First-principles data

PBEsol run on CaB12Si (P4/mmm, #123), using the BaB12Si cell parameters finished: mean distance to the nearest neighbour = 1.886 Å, mean distance from the Ca site to its 24 nearest neighbours = 3.078 Å
PBE run on rubidium gold selenide (RbAu3Se2) (P-3m1, #164), uniaxially strained by +1.5% along [0001], zero transverse strain finished: mean distance to the nearest neighbour = 2.698 Å, shortest distance from Se to its first shell of neighbours = 2.474 Å, longest distance from Se to its first shell of neighbours = 2.474 Å